Simulation summary

| crystal | case | experimental value | theory | remark | result |
|---|---|---|---|---|---|
| Fm-3m YSe(100) on Pmmn TaNi3(001) | - | - | r2SCAN+rVV10 | - | W_sep 2.54 J/m²; shortest interatomic distance across the interface 2.44 Å; work function difference (YSe minus TaNi₃) -2.28 eV |
| Pnnm CuSe2(010) on F-43m ZnS(100) | - | - | r2SCAN+rVV10 with HSE06 band edges | this method failed a lab check: a barrier's change between two metals on one substrate | Schottky barrier height for electrons 2.87 eV; Schottky barrier height for holes 0.54 eV |
| InN(112̄0) [P6₃mc]/ZnSnP₂(101) [I4̄2d] interface | - | - | r2SCAN+rVV10 | - | W_sep 1.57 J/m²; shortest interatomic distance across the interface 1.75 Å; interfacial dipole energy -0.48 eV |
| 4H-SiC with a Hf₀.₈Mg₀.₂O₁.₁N₀.₄₇ overlayer | - | - | r²SCAN | a learned potential made the glass | insulator density 8.526 g/cm^3; relative permittivity of the insulating film at optical frequencies 4.753 |
| ZrSe₃(001) [P2₁/m]/HfSiO₄(101) [I4₁/amd] interface | - | - | r2SCAN+rVV10 | - | W_sep 0.51 J/m²; shortest interatomic distance across the interface 2.97 Å; interfacial dipole energy -0.56 eV |
| TiH₂(112) [I4/mmm]/YZn(110) [Pm3̄m] interface | - | - | r2SCAN+rVV10 | - | W_sep 2.11 J/m²; shortest interatomic distance across the interface 2.15 Å; work function difference (TiH₂ minus YZn) -0.56 eV |
| HfGe₂/Cd₂SeTe(001) metal-semiconductor junction | - | - | r²SCAN | - | interfacial energy -0.28 J/m² |
| NbSn₂/6H-SiC(0001̄) metal-semiconductor junction | - | - | r2SCAN with HSE06 band edges | this method failed its lab check | Schottky barrier height for electrons 1.94 eV; Schottky barrier height for holes 0.97 eV |
| Fm-3m CeO2(110) on Pm-3m KTaO3(110) | - | - | r2SCAN+rVV10 | - | W_sep 1.23 J/m²; shortest interatomic distance across the interface 2.40 Å; interfacial dipole energy -0.18 eV |
| Sb₂Te₃(0001) [R3̄m]/MoS₂(0001) [P6₃/mmc] interface | - | - | r2SCAN+rVV10 | - | W_sep 0.28 J/m²; shortest interatomic distance across the interface 3.57 Å; interfacial dipole energy -0.15 eV |
| Nb₃S₄(101̄0) [P6₃/m]/PbSe(100) [Fm3̄m] interface | - | - | r2SCAN+rVV10 | this method failed a lab check: work of separation | W_sep 0.96 J/m² |
| Mg/AlN(0001̄) metal-semiconductor junction | - | Mg on AlN: Schottky barrier for electrons = 1.64 eV (film, counter-electrode) | r2SCAN with HSE06 band edges | this method failed its lab check | Schottky barrier height for electrons 1.34 eV; Schottky barrier height for holes 4.27 eV |
| Cu₃Al(001) [Pmmn] on a MoSe₂(0001) [P6₃/mmc] substrate | - | - | r2SCAN+rVV10 with HSE06 band edges | this method failed a lab check: a barrier's change between two metals on one substrate | Schottky barrier height for electrons 0.56 eV; Schottky barrier height for holes 0.84 eV |
| ScS(100) [Fm3̄m] on an YPtSb(110) [F4̄3m] substrate | - | - | r2SCAN+rVV10 with HSE06 band edges | this method failed a lab check: a barrier's change between two metals on one substrate | Schottky barrier height for electrons 0.84 eV; Schottky barrier height for holes -0.19 eV |
| Be in place of Ga at the interface of Pt(311) on GaN(10-10) | 2.02×10¹⁴ per cm² | - | HSE | the reference site may not be converged; an idealized interface; the same calculation in r2SCAN failed its lab check on Si and Ge | bulk-to-interface segregation energy ΔE_seg (GaN bulk reference) -1.78 eV |
| TiAl₃/AlGaN₂(0001̄) metal-semiconductor junction | - | - | r²SCAN | - | interfacial energy 0.05 J/m² |
| Bi₃Se₄(0001) [R3̄m]/La₂SiO₅(100) [P2₁/c] interface | - | - | r2SCAN+rVV10 | - | shortest interatomic distance across the interface 3.00 Å; interfacial dipole energy 0.43 eV |
| In0.4375Ga0.5625Sb/In0.0625Al0.9375Sb on In0.3125Al0.6875Sb(001) | - | - | HSE06 + spin-orbit coupling | - | conduction band offset ΔE_c (positive if lower in In₀.₄₃₇₅Ga₀.₅₆₂₅Sb) 0.714 eV; valence band offset ΔE_v (positive if lower in In₀.₀₆₂₅Al₀.₉₃₇₅Sb) 0.388 eV; theoretical band gap of In₀.₄₃₇₅Ga₀.₅₆₂₅Sb 0.244 eV; theoretical band gap of In₀.₀₆₂₅Al₀.₉₃₇₅Sb 1.346 eV |
| Ni₄B₃/c-BN(110) metal-semiconductor junction | - | - | r²SCAN | - | interfacial energy 4.14 J/m² |
| Pd₁₃Te₃(100) [Fd3̄m]/LaMg(100) [Pm3̄m] interface | - | - | r2SCAN+rVV10 | - | W_sep 3.90 J/m²; shortest interatomic distance across the interface 2.57 Å; work function difference (Pd₁₃Te₃ minus LaMg) 2.32 eV |
| KSbO₃–NaTaO₃ heterointerface grown on SrTiO₃(001) | - | - | a dielectric-dependent hybrid + spin-orbit coupling | this method failed a lab check: barrier for electrons | conduction band offset ΔE_c (positive if lower in KSbO₃) 3.154 eV |
| V₃Pd/3C-SiC(001) metal-semiconductor junction | - | - | r2SCAN with HSE06 band edges | this method failed its lab check | Schottky barrier height for electrons 0.21 eV; Schottky barrier height for holes 2.02 eV |
| R-3m YOF(0001) on R-3m Ge4As2Te7(0001) | - | - | r2SCAN+rVV10 | - | W_sep 0.24 J/m²; shortest interatomic distance across the interface 3.17 Å; interfacial dipole energy 0.07 eV |
| Pmc21 AlGaN2(100) on P63/mmc Ru(10-11) | - | - | r2SCAN+rVV10 | this method missed its lab check | bulk static dielectric constant of the film material along the film normal 8.63; bulk ε_∞ of the film material along the surface normal 4.74 |
| InSe(0001) [P6₃/mmc]/Y₂Ge₂O₇(100) [P4₃2₁2] interface | - | - | r2SCAN+rVV10 | - | W_sep 0.38 J/m²; shortest interatomic distance across the interface 2.20 Å; interfacial dipole energy -0.10 eV |
| MnTiO₃(101̄4) [R3̄]/Ba₂HfS₄(001) [I4/mmm] interface | - | - | r2SCAN+rVV10 | - | W_sep 0.77 J/m²; shortest interatomic distance across the interface 2.48 Å; interfacial dipole energy 1.19 eV |
| Na₂O(111) [Fm3̄m]/RbLaSe₂(0001) [R3̄m] interface | - | - | r2SCAN+rVV10 | - | W_sep 0.19 J/m²; shortest interatomic distance across the interface 2.61 Å; interfacial dipole energy 1.06 eV |
| R-3m KLaO2(0001) on I4/mmm Bi2O2Se(101) | - | - | r2SCAN+rVV10 with HSE06 band edges | - | valence band offset ΔE_v (positive if lower in Bi₂O₂Se) -1.11 eV |
| Hf₃Si₂(100) [P4/mbm] on a CaCN₂(011̄2) [R3̄m] substrate | - | - | r2SCAN+rVV10 with HSE06 band edges | this method failed a lab check: a barrier's change between two metals on one substrate | Schottky barrier height for electrons 1.93 eV; Schottky barrier height for holes 2.92 eV |
| interface between crystalline Zn₃Ag and Al₂O₃, interfacial oxygen 2 nm⁻² | - | - | r²SCAN | a learned potential made the glass | Φ_m of the separated electrode 4.857 eV; unrelaxed work of adhesion 1.754 J/m² |
| a-SiO₂/largely crystalline HfO₂ with a layer of (Nb,Ca)O_x, Nb:Ca = 75:25 | - | - | r²SCAN | a learned potential made the glass | gate threshold voltage shift -0.289 V; extra thickness 3.049 Å; energy per cation relative to the crystalline oxide -0.286 eV |
| Sc₄C₃(100) [I4̄3d] covered by KPrO₂(101̄4) [R3̄m] | - | - | r2SCAN+rVV10 with HSE06 band edges | 4f levels left out | valence band offset ΔE_v (positive if lower in Sc₄C₃) -4.13 eV; conduction band offset ΔE_c (positive if lower in Sc₄C₃) -0.07 eV |